Computed values

[ωB97M-V//ωB97X-D3(BJ)] gas-phase exchange Si(CH3)3(N(CH3)2) + GeH4 = SiH(CH3)3 + GeH3N(CH3)2: transmission coefficient κ (Eckart tunneling, highest TS, 100 °C) = 1, transmission coefficient κ (Eckart tunneling, highest TS, 200 °C) = 1, transmission coefficient κ (Eckart tunneling, highest TS, 300 °C) = 1, transmission coefficient κ (Eckart tunneling, highest TS, 400 °C) = 1
[r2SCAN] cubic BAs (F-43m), Cr on B's site, net spin 2 μB at charge +1 and 3 μB at charge 0 (remark: may be a broken-symmetry spin state): mass-weighted displacement ΔQ between charge states +1 and 0 = 2.56 amu^½ Å, maximum displacement of any atom between the q = +1 and q = 0 geometries = 0.19 angstrom
[ωB97X-D3(BJ)] the gas-phase protolysis Pt(acac)2 + HN(CH3)2 → Pt(N(CH3)2)(acac) + Hacac, Hacac: acetylacetone (enol), acac: acetylacetonate (remark: a species has a lower, rearranged form): reaction entropy change ΔS at 298 K and a pressure of 1 bar = 36.3 J/(mol K), ΣZPE(products) − ΣZPE(reactants) = -4.3 kJ/mol
[r2SCAN] rhodium (Rh) (Fm-3m, cubic), decohesion at a (111) layer of scandium atoms substituting for rhodium, 4.0 Sc per nm² or 1 per 4 primitive cells of the plane, neutral cell, cut between atomic planes 2.19 Å apart, with Sc on the relaxed surface after cleaving (remark: r2SCAN probably overstates the clean faces' magnetism): E_vac − EF (of the face with Sc) = 4.49 eV
[LC-ωPBE-D3(BJ)/SMD//B3LYP-D4] splitting of the Si–Si bond of the SiGe model cluster Si(OH)3-Si(SiH3)2GeH3 in water with HF2⁻ as the etching species, 3 further explicit waters, etchant at 1 mol/L, associative path (remark: this method missed its lab check): ΔG(separated reactants → product complex) at 25 °C = -80.4 kJ/mol
[PBEsol] Si(100)-(2×1), with one OH and one H on each dimer, and every OH on the same side of the row, band of the antisymmetric Hf-Cl stretch of Cl bonded to Hf (one mode per cell) at the reacting site after the step O-H* + HfCl4 → O-HfCl3* + HCl, 1.2 nm² cell (remark: not checked against measurements; the product may have lower forms; less sure, as it couples to atoms that were held): IR intensity per cell with the field normal to the surface = 23 km/mol
[PBEsol on r2SCAN geometries] Ti2N (P42/mnm), dissolved K, rich limits set by the pure elements or spontaneous vacancies, ignoring other compounds (remark: the same calculation in r2SCAN missed its lab check; this route is in doubt): Q (V_Ti mechanism, equilibrium, Ti-rich, from the most stable site) = 5.64 eV, N-rich equilibrium activation enthalpy of diffusion via V_Ti, with its most stable site as the zero of energy = 3.43 eV
[rev-vdW-DF2] bare wurtzite ZnO(10-10), ordered monolayer of the sulfonic acid C18H38O3S (R-SO3H → RSO3* + H*, R = octadecyl, H* on a surface anion), 2.39 molecules per nm², 2 per cell (remark: this kind of calculation missed its lab check): monolayer thickness d between the uppermost atoms of the uncoated substrate and of the molecules, neglecting H = 12.9 angstrom
[r2SCAN on r2SCAN+rVV10 geometries] fluorinated monoclinic HfO2(-111) with a surface F density of 18.3 × 10¹⁴ cm⁻², N atom (bonded to 2 C and Hf, and to Hf of the surface) of intact adsorbed Hf(NEtMe)4, coverage 0.76 per nm² (remark: the surface is metastable, as it has a lower form; a bond of the surface opens): ground-state QTAIM charge of N = -1.31 e, final-state partial charge on N from Bader analysis, including the charge of the core hole = -1.22 e, number of electrons gained by the adsorbate on core-hole formation from Bader analysis, which overestimates the charge transfer = 0.22
[RPBE on r2SCAN geometries] V2AlC (P63/mmc), Cr migration by the interstitial mechanism (remark: not checked against measurements): activation energy for migration within the (001) plane = 0.45 eV, upper bound on the migration barrier for three-dimensional diffusion = 4.21 eV, dissolution energy of Cr at the rate-limiting saddle point (reference: bulk chromium) = 4.29 eV
[RPBE on r2SCAN geometries] Ta on Ru's site in amorphous Ru50Ti50, mean over sites (remark: not checked against measurements; a learned potential made the glass; only 2 sites gave a value; sites were chosen for an easy hop of the host's atom): Em (hop into adjacent Ru vacancy) = 0.62 eV
[LDA on r2SCAN+rVV10 geometries] vacuum-separated Hf0.5Zr0.5O2 (010) slab containing 8 cation planes and constructed from the non-centrosymmetric orthorhombic structure (space group Pca2_1), polar axis c, Hf and Zr in alternate planes, with 2 H2O taken up on each face per 27 Å² cell (remark: the same calculation in r2SCAN+rVV10 missed its lab check): γ_surf (mean of both faces, relative to the crystal and free H2O at 0 K) = -0.48 J/m^2, adsorption energy per H2O relative to the bare film (negative if favorable) = -2.071 eV